DFT results

KAgN<sub>2</sub>S<sub>6</sub> (R3m) by SOGGA (remark: doubtful: the cell and its end members may not have kept one structure) -> energy of mixing from KNS3 and AgNS3 in the R3m structure 22.41 meV/atom